Calculated properties

r²SCAN+rVV10 run on PbNi2F6 in P-31m finished: net magnetic moment = 0.44 μB per atom
GGA-PBEsol run on tetragonal CrTaF6 in #139 (remark: doubtful) finished: net magnetic moment = 0.57 μB per atom